Simulation summary

r2SCAN meta-GGA run on low-density a-InGaZnO4 (ρ = 5.24 g/cm³), O atom (bonded to 2 Ga and 2 Zn; 3.72 Å from the defect) at interstitial H (charge +1; as a hydroxyl; nearest metals Ga at 2.4 Å, Zn at 2.4 Å, In at 3.1 Å, Ga at 3.3 Å and Ga at 3.3 Å) (remark: such values missed their lab check; a learned potential made the glass) finished: quadrupole coupling C_Q of ¹⁷O = 3.71 MHz, field-gradient asymmetry η = 0.28
r2SCAN meta-GGA run on amorphous In-Zn oxide (In:Zn = 1:3), O atom (bonded to 2 In and 2 Zn; 2.77 Å from the defect) at an O vacancy (charge +2; the missing O was bonded to 2 In and 2 Zn; nearest metals In at 2.1 Å, Zn at 2.6 Å, Zn at 2.6 Å, In at 2.7 Å and Zn at 3.2 Å) (remark: such values missed their lab check; a learned potential made the glass; includes a lasting rearrangement of the glass) finished: quadrupole coupling C_Q of ¹⁷O = 3.65 MHz, field-gradient asymmetry η = 0.89
HSE06 on r2SCAN geometries run on amorphous In-Ga-Zn-O (In:Ga:Zn = 4:1:1), O atom (bonded to 3 In and 1 Ga; 3.22 Å from the defect) at interstitial H (charge -1; as a hydroxyl; nearest metals In at 2.3 Å, Zn at 2.4 Å, In at 2.5 Å, Zn at 2.5 Å and In at 2.7 Å) (remark: such values missed their lab check; a learned potential made the glass; it may ionize in a larger cell; metals trap two of the electrons, and in HSE06 such forms are almost never as stable as charge +1) finished: quadrupole coupling C_Q of ¹⁷O = 3.14 MHz
r2SCAN meta-GGA run on amorphous In-Ga-Zn-O (In:Ga:Zn = 1:3:6), O atom (bonded to 3 Zn; 3.04 Å from the defect) at interstitial H (charge -1; as a hydroxyl; nearest metals Ga at 2.3 Å, Zn at 2.4 Å, Zn at 2.7 Å, Zn at 2.8 Å and In at 3.0 Å) (remark: such values missed their lab check; a learned potential made the glass; metals trap two of the electrons, and in HSE06 such forms are almost never as stable as charge +1) finished: quadrupole coupling C_Q of ¹⁷O = 4.89 MHz, field-gradient asymmetry η = 0.48
LAK on r2SCAN geometries run on amorphous In-Ga-Zn-O (In:Ga:Zn = 10:1:1), O atom (bonded to 4 In; 3.87 Å from the defect) at an O vacancy holding two H (charge +2; as one H on metal and a hydroxyl; the missing O was bonded to 3 In and 1 Zn; nearest metals In at 1.9 Å, In at 2.3 Å, Zn at 2.6 Å, In at 2.8 Å and In at 3.4 Å) (remark: such values missed their lab check; a learned potential made the glass) finished: quadrupole coupling C_Q of ¹⁷O = 1.87 MHz
r2SCAN meta-GGA run on amorphous In-Ga oxide (In:Ga = 1:5), O atom (bonded to 1 In and 3 Ga at 1.86 to 2.28 Å), defect-free, quenched sample 2 (remark: such values missed their lab check; a learned potential made the glass) finished: quadrupole coupling C_Q of ¹⁷O = -3.14 MHz, field-gradient asymmetry η = 0.78
HSE06 on r2SCAN geometries run on a-In-Zn-O (cation ratio In:Zn = 1:1), O atom (bonded to 3 In and 1 Zn; 3.32 Å from the defect) at an O vacancy holding one H (charge -1; as H on metal; the missing O was bonded to 2 In and 1 Zn; nearest metals In at 1.9 Å, Zn at 2.1 Å, In at 2.2 Å, In at 3.2 Å and Zn at 3.6 Å) (remark: such values missed their lab check; a learned potential made the glass; the structure isn't a minimum in HSE06; it may ionize in a larger cell; metals trap two of the electrons, and in HSE06 such forms are almost never as stable as charge +1) finished: quadrupole coupling C_Q of ¹⁷O = -2.84 MHz
r2SCAN meta-GGA run on a-In-Ga-O (cation ratio In:Ga = 3:1), O atom (bonded to 1 In and 2 Ga; 3.50 Å from the defect) at interstitial H (charge -1; as a hydroxyl; nearest metals In at 2.4 Å, In at 2.5 Å, In at 2.6 Å, Ga at 2.9 Å and In at 2.9 Å) (remark: such values missed their lab check; a learned potential made the glass; it may ionize in a larger cell; metals trap two of the electrons, and in HSE06 such forms are almost never as stable as charge +1) finished: quadrupole coupling C_Q of ¹⁷O = 5.18 MHz, field-gradient asymmetry η = 0.88
LAK on r2SCAN geometries run on amorphous-phase In2O3, O atom (bonded to 4 In; 3.67 Å from the defect) at an O vacancy (charge +2; the missing O was bonded to 3 In; nearest metals In at 2.5 Å, In at 2.7 Å, In at 2.8 Å, In at 2.9 Å and In at 3.6 Å) (remark: such values missed their lab check; a learned potential made the glass) finished: quadrupole coupling C_Q of ¹⁷O = 1.42 MHz
r2SCAN meta-GGA run on a-In-Ga-O (cation ratio In:Ga = 2:1), O atom (bonded to 4 In; 3.64 Å from the defect) at an O vacancy (charge +2; the missing O was bonded to 3 In and 1 Ga; nearest metals In at 2.1 Å, Ga at 2.1 Å, In at 2.4 Å, In at 2.7 Å and Ga at 3.1 Å) (remark: such values missed their lab check; a learned potential made the glass) finished: quadrupole coupling C_Q of ¹⁷O = 2.77 MHz, field-gradient asymmetry η = 0.53
HSE06 on r2SCAN geometries run on amorphous In-Ga-Zn-O (In:Ga:Zn = 1:2:1), O atom (bonded to 1 In, 1 Ga and 1 Zn at 1.85 to 2.15 Å), defect-free quenched configuration #1 (remark: such values missed their lab check; a learned potential made the glass) finished: quadrupole coupling C_Q of ¹⁷O = 6.03 MHz
HSE06 on r2SCAN geometries run on amorphous In-Ga-Zn-O (In:Ga:Zn = 2:2:1), O atom (bonded to 2 In and 1 Ga; 2.69 Å from the defect) at interstitial H (charge -1; as a hydroxyl; nearest metals Zn at 2.5 Å, Ga at 2.5 Å, In at 2.7 Å, Ga at 2.8 Å and Ga at 2.8 Å) (remark: such values missed their lab check; a learned potential made the glass; metals trap two of the electrons, and in HSE06 such forms are almost never as stable as charge +1) finished: quadrupole coupling C_Q of ¹⁷O = 5.93 MHz
r2SCAN meta-GGA run on a-In-Ga-O (cation ratio In:Ga = 1:1), O atom (bonded to 2 In and 1 Ga at 1.85 to 2.22 Å), defect-free quenched configuration #2 (remark: such values missed their lab check; a learned potential made the glass; the sign means little, as η is near 1) finished: quadrupole coupling C_Q of ¹⁷O = 2.87 MHz, field-gradient asymmetry η = 0.93
HSE06 on r2SCAN geometries run on a-Ga-Zn-O (cation ratio Ga:Zn = 1:5), O atom (bonded to 4 Zn; 3.62 Å from the defect) at an O vacancy holding two H (charge +2; as one H on metal and a hydroxyl; the missing O was bonded to 2 Ga and 1 Zn; nearest metals Ga at 1.4 Å, Zn at 1.9 Å, Ga at 2.3 Å, Zn at 3.6 Å and Zn at 3.6 Å) (remark: such values missed their lab check; a learned potential made the glass; includes a lasting rearrangement of the glass) finished: quadrupole coupling C_Q of ¹⁷O = 1.78 MHz
r2SCAN with semicore states run on amorphous-phase Ga2O3, O atom (bonded to 3 Ga at 1.87 to 1.91 Å) (the higher in coupling of 2 such), defect-free quenched configuration #4 (remark: such values missed their lab check; a learned potential made the glass) finished: quadrupole coupling C_Q of ¹⁷O = 5.94 MHz
LAK on r2SCAN geometries run on amorphous In-Ga-Zn-O (In:Ga:Zn = 5:1:6), O atom (bonded to 1 In and 2 Zn; 2.90 Å from the defect) at an O vacancy holding one H (charge +1; as H on metal; the missing O was bonded to 1 In, 1 Ga and 1 Zn; nearest metals Ga at 1.8 Å, Zn at 2.0 Å, In at 2.5 Å, Zn at 3.3 Å and In at 3.8 Å) (remark: such values missed their lab check; a learned potential made the glass) finished: quadrupole coupling C_Q of ¹⁷O = 2.99 MHz
r2SCAN meta-GGA run on amorphous In-Ga-Zn oxide (In:Ga:Zn = 1:1:2), O atom (bonded to 1 In, 1 Ga and 1 Zn; 2.85 Å from the defect) at an O vacancy holding one H (charge +1; as H on metal; the missing O was bonded to 1 In, 1 Ga and 1 Zn; nearest metals Ga at 1.6 Å, In at 2.1 Å, Zn at 2.4 Å, Zn at 3.2 Å and Zn at 3.3 Å) (remark: such values missed their lab check; a learned potential made the glass) finished: quadrupole coupling C_Q of ¹⁷O = 5.85 MHz, field-gradient asymmetry η = 0.47
HSE06 on r2SCAN geometries run on amorphous In-Ga-Zn-O (In:Ga:Zn = 4:2:3), O atom (neighbours Zn at 1.99 Å (which has 5 O), In at 2.01 Å (4 O), In at 2.07 Å (5 O); 2.66 Å from the defect) at an O vacancy holding one H (charge +1; as H on metal; the missing O was bonded to 2 In and 1 Ga; nearest metals Ga at 1.6 Å, In at 2.1 Å, In at 2.9 Å, In at 3.1 Å and Ga at 3.2 Å) (remark: such values missed their lab check; a learned potential made the glass; the sign means little, as η is near 1) finished: quadrupole coupling C_Q of ¹⁷O = 5.79 MHz, field-gradient asymmetry η = 0.91
r2SCAN with semicore states run on a-Ga-Zn-O (cation ratio Ga:Zn = 5:1), O atom (bonded to 3 Ga at 1.87 to 1.89 Å), defect-free quenched configuration #1 (remark: such values missed their lab check; a learned potential made the glass) finished: quadrupole coupling C_Q of ¹⁷O = 6.34 MHz
HSE06 on r2SCAN geometries run on a-Ga-Zn-O (cation ratio Ga:Zn = 1:2), O atom (bonded to 1 Ga and 3 Zn at 1.84 to 2.10 Å), defect-free quenched configuration #1 (remark: such values missed their lab check; a learned potential made the glass) finished: quadrupole coupling C_Q of ¹⁷O = -2.16 MHz